First-principles data

## Fe3O2(O2)3 (R-3m), temperature: 1600
PET-OMat, by heating in classical dynamics results
onset temperature of the first change in average crystal symmetry in MD heating runs using a universal machine-learning potential: 250 K